Simulation summary

With r2SCAN, we obtain for Mg5Bi [#155] a permittivity at 633 nm (ε1) of -32 and a permittivity at 633 nm (ε2) of 21. With r2SCAN+U, we obtain for CaMn4O8 [#166] a magnetisation of 0.28 T and a spin polarisation at Fermi level of 15 %. With r2SCAN+rVV10, we obtain for Ba2Eu2BiAsO [I4mm] a mean Bader basin volume (Ba) of 30.7 Å³, a mean Bader basin volume (Eu) of 20.3 Å³, a mean Bader basin volume (Bi) of 52.0 Å³, a mean Bader basin volume (As) of 43.8 Å³ and a mean Bader basin volume (O) of 15.1 Å³. Calculations on La3TiIn12 [#123] with r2SCAN yield a formation energy of -0.46 eV/atom.